Computed values

formula; symmetry; case; method; remark; formation energy [eV]; experiment
ordered Hf0.5Zr0.5O2; P-4m2; neutral V_O (site 2 of 2), under -0.75% of biaxial strain in the (001) plane, 24-atom cell, from the pure elements; LDA; -; 6.6; -
ordered Hf0.75Zr0.25O2; Amm2; neutral V_Hf (site 1 of 2), 24-atom cell, from the pure elements; LAK; doubtful: it includes the strain energy of another functional's geometry; 19.0; -
ZrN; P63/mmc; neutral H interstitial, under +0.8% of biaxial strain in the (0001) plane, 36-atom cell, Zr-rich; LDA; doubtful: it includes the strain energy of another functional's geometry; 0.2; -
Nb2CN; R-3m; neutral C_N, 28-atom cell, from the pure elements; PBEsol; -; 1.2; -
Pd; -; neutral V_Pd, 27-atom cell, from the pure elements; PET-OMat-S (machine-learned potential); -; 1.1; Pd (fcc, Fm-3m): vacancy formation energy = 1.85 eV
Sc4In3N7; Cm; neutral V_Sc (site 3 of 4), 42-atom cell, from the pure elements; PBEsol; -; 9.3; -
GeSi2; P-3m1; neutral Si_Ge, under +1% of biaxial strain in the (0001) plane ({111} on the underlying cubic axes), 24-atom cell, Si-rich; rSCAN; -; 0.1; -
orthorhombic OsB2; Pmmn; neutral V_B, 24-atom cell, B-rich; r²SCAN; -; 0.9; -
InGaAl4N6; Cm; neutral V_N (site 5 of 6), 36-atom cell, from the pure elements; r2SCAN+rVV10; doubtful: it includes the strain energy of another functional's geometry; 3.8; -
ordered Ge1.5Si1.5N4; R3; neutral Ge_Si, 28-atom cell, from the pure elements; PBEsol; -; 2.3; -
Al7P4As3; R3m; neutral V_As (site 2 of 3), 42-atom cell, from the pure elements; PET-OMat-S (machine-learned potential); -; 3.5; -
Li3Sb; Fm-3m; neutral H interstitial, 32-atom cell, Sb-rich; PBEsol; -; 1.1; -
YCuAs2; P4/nmm; neutral Y vacancy, 32-atom cell, from the pure elements; MACE-MPA-0 (machine-learned potential); -; 4.1; -
W3MoS3Se5; P3m1; neutral V_S (site 2 of 3), 36-atom cell, from the pure elements; SevenNet-0+D3(BJ) (machine-learned potential); -; 3.5; -
W; -; neutral V_W, 32-atom cell, from the pure elements; GFN1-xTB (tight binding); -; 1.0; W (bcc, Im-3m): vacancy formation energy = 3.5 eV (monovacancy, positron annihilation)
Li2AgAl; F-43m; neutral Ag-on-Al antisite, 32-atom cell, from the pure elements; MACE-MPA-0 (machine-learned potential); -; 0.2; -